Computed values

r²SCAN+rVV10 predicts that Cu29S4 [P4mm] has a mean surface energy of the equilibrium shape of 0.93 J/m², a share of the equilibrium shape on its main form of face of 51 %, a flatness of the equilibrium shape of 2.69, an elongation of the equilibrium shape of 1, a sphericity of the equilibrium shape of 0.79 and a formation energy of a 5 nm particle of 0.065 eV per atom.
DFT (r2SCAN) predicts that La2Ta2O7Cl2 [C2/m] has a mean surface energy of the equilibrium shape of 0.36 J/m², a share of the equilibrium shape on its main form of face of 49 %, a flatness of the equilibrium shape of 1.44, an elongation of the equilibrium shape of 2.17, a sphericity of the equilibrium shape of 0.74 and a formation energy of a 5 nm particle of -3.203 eV per atom.
r²SCAN+rVV10 predicts that Ba4Se3 [R-3m] has a mean surface energy of the equilibrium shape of 0.40 J/m², a flatness of the equilibrium shape of 1.19, an elongation of the equilibrium shape of 1 and a formation energy of a 5 nm particle of -1.871 eV per atom.
r²SCAN+rVV10 predicts that Rb2BaSi2Te2O12 [R-3] has a mean surface energy of the equilibrium shape of 0.45 J/m², a share of the equilibrium shape on its main form of face of 59 %, a flatness of the equilibrium shape of 2.65, an elongation of the equilibrium shape of 1, a sphericity of the equilibrium shape of 0.75 and a formation energy of a 5 nm particle of -2.068 eV per atom.
DFT (r2SCAN) predicts that Sc5InN5 [P4/mmm] has a mean surface energy of the equilibrium shape of 0.53 J/m², a share of the equilibrium shape on its main form of face of 71 %, a flatness of the equilibrium shape of 5.19, an elongation of the equilibrium shape of 1, a sphericity of the equilibrium shape of 0.60 and a formation energy of a 5 nm particle of -1.778 eV per atom.
r²SCAN+rVV10 predicts that Ge17Se2 [R-3m] has a mean surface energy of the equilibrium shape of 0.42 J/m², a share of the equilibrium shape on its main form of face of 74 %, a flatness of the equilibrium shape of 5.17, an elongation of the equilibrium shape of 1, a sphericity of the equilibrium shape of 0.61 and a formation energy of a 5 nm particle of 0.100 eV per atom.
rev-vdW-DF2 predicts that 1T'-tantalum(IV) telluride [C2/m] has a mean surface energy of the equilibrium shape of 0.40 J/m², a share of the equilibrium shape on its main form of face of 49 %, a flatness of the equilibrium shape of 2.52, an elongation of the equilibrium shape of 1.01, a sphericity of the equilibrium shape of 0.78 and a formation energy of a 5 nm particle of -0.249 eV per atom.
DFT (r2SCAN) gives CoIr3Ga2Al2 [Pn-3m] a mean surface energy of the equilibrium shape of 1.69 J/m², a flatness of the equilibrium shape of 1, an elongation of the equilibrium shape of 1, a sphericity of the equilibrium shape of 0.91 and a formation energy of a 5 nm particle of -0.455 eV per atom.
r²SCAN+rVV10 predicts that CsHf8Nb8Si16Sb9Te7 [Cm] has a mean surface energy of the equilibrium shape of 0.43 J/m², a share of the equilibrium shape on its main form of face of 77 %, a flatness of the equilibrium shape of 6.85, an elongation of the equilibrium shape of 1, a sphericity of the equilibrium shape of 0.54 and a formation energy of a 5 nm particle of -0.490 eV per atom.
DFT (r2SCAN) predicts that Cs3Ga13As10 [P42/mmc] has a mean surface energy of the equilibrium shape of 0.52 J/m², a share of the equilibrium shape on its main form of face of 30 %, a flatness of the equilibrium shape of 1, an elongation of the equilibrium shape of 1.01, a sphericity of the equilibrium shape of 0.95 and a formation energy of a 5 nm particle of -0.311 eV per atom.
DFT (r2SCAN) predicts that Hf5Ga2B8 [P-6m2] has a mean surface energy of the equilibrium shape of 1.77 J/m², a share of the equilibrium shape on its main form of face of 52 %, a flatness of the equilibrium shape of 2.61, an elongation of the equilibrium shape of 1, a sphericity of the equilibrium shape of 0.80 and a formation energy of a 5 nm particle of -0.699 eV per atom.
r²SCAN+U predicts that Rb2NiTeO6 [P-3m1] has a mean surface energy of the equilibrium shape of 0.31 J/m², a share of the equilibrium shape on its main form of face of 84 %, a flatness of the equilibrium shape of 1, an elongation of the equilibrium shape of 4.9 and a formation energy of a 5 nm particle of -1.280 eV per atom.
r²SCAN+rVV10 predicts that MgSi8As10 [C2/m] has a mean surface energy of the equilibrium shape of 0.41 J/m², a share of the equilibrium shape on its main form of face of 36 %, a flatness of the equilibrium shape of 1.8, an elongation of the equilibrium shape of 2.45, a sphericity of the equilibrium shape of 0.73 and a formation energy of a 5 nm particle of 0.039 eV per atom.
DFT (r2SCAN) gives Cs2TlInF6 [Fm-3m] a mean surface energy of the equilibrium shape of 0.21 J/m², a share of the equilibrium shape on its main form of face of 89 %, a flatness of the equilibrium shape of 1, an elongation of the equilibrium shape of 1, a sphericity of the equilibrium shape of 0.88 and a formation energy of a 5 nm particle of -2.735 eV per atom.
DFT (r2SCAN) predicts that Fe3Hg [P42/mcm] has a mean surface energy of the equilibrium shape of 0.89 J/m², a share of the equilibrium shape on its main form of face of 68 %, a flatness of the equilibrium shape of 1, an elongation of the equilibrium shape of 1.57, a sphericity of the equilibrium shape of 0.86 and a formation energy of a 5 nm particle of 0.344 eV per atom.
DFT (r2SCAN) predicts that NaSc6N2 [P-3m1] has a mean surface energy of the equilibrium shape of 0.68 J/m², a share of the equilibrium shape on its main form of face of 60 %, a flatness of the equilibrium shape of 2.93 and an elongation of the equilibrium shape of 1.
DFT (r2SCAN) predicts that Bi13O20 [I23] (remark: with most of the surface rearranged) has a mean surface energy of the equilibrium shape of 0.45 J/m², a flatness of the equilibrium shape of 1, an elongation of the equilibrium shape of 1, a sphericity of the equilibrium shape of 0.96 and a formation energy of a 5 nm particle of -1.187 eV per atom.
r²SCAN+U predicts that FeGaO3 [C2/m] has a mean surface energy of the equilibrium shape of 0.92 J/m², a share of the equilibrium shape on its main form of face of 42 %, a flatness of the equilibrium shape of 1.5, an elongation of the equilibrium shape of 1.28, a sphericity of the equilibrium shape of 0.83 and a formation energy of a 5 nm particle of -1.830 eV per atom.
r²SCAN+rVV10 predicts that EuCuSb [P63/mmc] has a mean surface energy of the equilibrium shape of 1.02 J/m², a share of the equilibrium shape on its main form of face of 51 %, a flatness of the equilibrium shape of 1.07, an elongation of the equilibrium shape of 1, a sphericity of the equilibrium shape of 0.95 and a formation energy of a 5 nm particle of -0.650 eV per atom.
r²SCAN+rVV10 gives Rb2TeSe [Pmmn] a mean surface energy of the equilibrium shape of 0.17 J/m², a flatness of the equilibrium shape of 1.32, an elongation of the equilibrium shape of 1.14 and a formation energy of a 5 nm particle of -0.952 eV per atom.
r²SCAN+rVV10 predicts that La3MgN [Pm-3m] has a mean surface energy of the equilibrium shape of 0.96 J/m², a share of the equilibrium shape on its main form of face of 53 %, a flatness of the equilibrium shape of 1, an elongation of the equilibrium shape of 1, a sphericity of the equilibrium shape of 0.94 and a formation energy of a 5 nm particle of -0.520 eV per atom.
r²SCAN+rVV10 gives Rb2RuBr6 [Fm-3m] a mean surface energy of the equilibrium shape of 0.17 J/m², a flatness of the equilibrium shape of 1, an elongation of the equilibrium shape of 1 and a formation energy of a 5 nm particle of -1.121 eV per atom.
r²SCAN+rVV10 predicts that KHf20HTe8 [Pm] has a mean surface energy of the equilibrium shape of 0.45 J/m², a share of the equilibrium shape on its main form of face of 77 %, a flatness of the equilibrium shape of 6.37, an elongation of the equilibrium shape of 1.01, a sphericity of the equilibrium shape of 0.55 and a formation energy of a 5 nm particle of -0.333 eV per atom.
r²SCAN+rVV10 gives BiTaSe2 [P-6m2] (remark: with most of the surface rearranged) a mean surface energy of the equilibrium shape of 0.74 J/m², a share of the equilibrium shape on its main form of face of 37 %, a flatness of the equilibrium shape of 1.38, an elongation of the equilibrium shape of 1, a sphericity of the equilibrium shape of 0.93 and a formation energy of a 5 nm particle of -0.526 eV per atom.
r²SCAN+rVV10 predicts that Cs3AgSn4 [P-4m2] has a mean surface energy of the equilibrium shape of 0.28 J/m², a share of the equilibrium shape on its main form of face of 44 %, a flatness of the equilibrium shape of 1, an elongation of the equilibrium shape of 1.85 and a formation energy of a 5 nm particle of -0.211 eV per atom.
DFT (r2SCAN) gives Tl2TiNb12O33 [Cmmm] a mean surface energy of the equilibrium shape of 0.33 J/m², a share of the equilibrium shape on its main form of face of 70 %, a flatness of the equilibrium shape of 5.46, an elongation of the equilibrium shape of 1.23, a sphericity of the equilibrium shape of 0.57 and a formation energy of a 5 nm particle of -2.727 eV per atom.
r²SCAN+rVV10 gives zinc monoselenide (ZnSe) [Pbam] a mean surface energy of the equilibrium shape of 0.53 J/m², a flatness of the equilibrium shape of 1.15, an elongation of the equilibrium shape of 1.22 and a formation energy of a 5 nm particle of -0.707 eV per atom. Experiment gives ZnSe (F-43m) a surface energy of 0.6 J/m² ((110) face, fracture energy, fracture experiments).
DFT (r2SCAN) gives NaCa5Nb6O19 [P21] (remark: with most of the surface rearranged) a mean surface energy of the equilibrium shape of 0.80 J/m², a share of the equilibrium shape on its main form of face of 53 %, a flatness of the equilibrium shape of 2.33, an elongation of the equilibrium shape of 1.08 and a formation energy of a 5 nm particle of -2.958 eV per atom.
r²SCAN+rVV10 predicts that Na2Zn2Al7P9 [Imm2] has a mean surface energy of the equilibrium shape of 0.74 J/m², a share of the equilibrium shape on its main form of face of 54 % and a flatness of the equilibrium shape of 2.24.
r²SCAN+rVV10 predicts that cadmium tin diarsenide (CdSnAs2) [P-4m2] (face: (0 0 1)) has a mean surface energy of the equilibrium shape of 0.65 J/m², a share of the equilibrium shape on its main form of face of 27 %, a flatness of the equilibrium shape of 1.12, an elongation of the equilibrium shape of 1, a sphericity of the equilibrium shape of 0.96 and a formation energy of a 5 nm particle of -0.015 eV per atom.
r²SCAN+rVV10 predicts that Rb2Ba3Si4Te4O24 [R-3] has a mean surface energy of the equilibrium shape of 0.52 J/m², a share of the equilibrium shape on its main form of face of 67 %, a flatness of the equilibrium shape of 3.96, an elongation of the equilibrium shape of 1, a sphericity of the equilibrium shape of 0.67 and a formation energy of a 5 nm particle of -2.157 eV per atom.
DFT (r2SCAN) gives Li2Mg2Hf3B10 [P3m1] a mean surface energy of the equilibrium shape of 0.82 J/m², a share of the equilibrium shape on its main form of face of 78 %, a flatness of the equilibrium shape of 7.19, an elongation of the equilibrium shape of 1, a sphericity of the equilibrium shape of 0.53 and a formation energy of a 5 nm particle of -0.504 eV per atom.